First-principles data

crystal & case & method & remark & minimum Ta–Ta bond length [Å] & longest Ta–Ta bond [Å] & Ta–Cl bond length to the adsorbate [Å] \\
\hline
adsorbate-free Ta(110) & surface Ta atom (bonded to 10 Ta, and to Cl of the adsorbate; 0.1 Å above the adsorbate-free surface's top heavy atom; one of 3 alike) beside the adsorbed product of the step SiH2Cl2 → SiH2Cl* + Cl*, surface concentration Γ = 0.81 nm⁻² & r²SCAN+rVV10 & the product may have lower forms & 2.80 & 3.43 & 2.53 \\